First-principles data

Within AM05, cubic Sn<sub>3</sub>Fe<sub>13</sub> (Pm-3m) is found to have a density of states N(E) averaged over approximately E<sub>F</sub> ± 0.4 eV of 0.879 states/eV per atom, a spin polarisation near the Fermi level of -26.92 % and a largest on-site spin moment of 2.649 μ_B.